Simulation summary

ordered Mg₁.₅Hg₀.₅GeSe₄ in C2, #5 / DFT-PBE / excess enthalpy over a mechanical mixture of I4̄ Hg₂GeSe₄ and I4̄ Mg₂GeSe₄ 0.042 meV atom⁻¹